DFT results

[PET-OMat-S (machine-learned potential)] Fe4Ga3Zn (R-3m), uniaxially strained by -1.6% along [1-100]: volume = 13 Å³ per atom
[GGA-PBEsol] Al3CoCu8Ti4 (P4/mmm), under 8 GPa: calculated Eg = 0.0 eV
[GGA-PBEsol] La4RuZn3 (Pmm2): bulk modulus K = 52 GPa
[r²SCAN] NiTaTi2 (Ama2): average DOS within approximately ±0.2 eV of the Fermi level = 0.844 states/eV per atom
[B1WC] AgInTe2 (P2_1) (remark: doubtful: it includes the strain energy of another functional's geometry): E − E(Pna21 ordering) = 33.58 meV/atom
[optB88-vdW] BGa2InSb4 (R3m): average DOS within approximately ±0.2 eV of the Fermi level = 0.087 states/eV per atom
[PET-OMAD-S (machine-learned potential)] orthorhombic-I O2Zr, (001) biaxial strain, ε = +1.6%: strain energy Es = 6.447 meV/atom, average in-plane stress (σxx + σyy)/2 (tensile > 0) = 5.790 GPa
[PET-OMat-S+D3(BJ) (machine-learned potential)] AlInN8Sc6 (C2/m): bulk modulus K = 205 GPa
[evGW0@r²SCAN] Sn4CdSe2Te3 (R3m): calculated lowest direct band-gap energy E_dir = 0.325 eV
[HSE] CoSe4Ti2 (C2/m): calculated Eg = 0.0 eV
[r²SCAN+D3(BJ)] PtS6TiV (Cm), (010) biaxial strain, ε = -1%: largest local magnetic moment (spin contribution) = 1.188 Bohr magnetons, strain energy Es = 1.390 meV/atom, average in-plane stress (σxx + σyy)/2 (tensile > 0) = -1.069 GPa
[r²SCAN] In4AlP3As2 (Imm2): vL (polycrystal) = 4.913 km/s, vt (polycrystal) = 2.721 km/s, Debye temperature from elastic constants = 306.4 K
[HSE06+D3] C10H12P2O4 (P-1), under 0.5 GPa: volume = 10 Å³ per atom
[DFT-LDA] Mn8Sn (I4/mmm), +2% uniaxial strain along [001]: average DOS within approximately ±0.2 eV of the Fermi level = 1.218 states/eV per atom
[MACE-MPA-0 (machine-learned potential)] CaBi2HfO6 (R3): volume = 15 Å³ per atom
[PBEsol+SOC] DyNaSSe (R3m): calculated Eg = 0.0 eV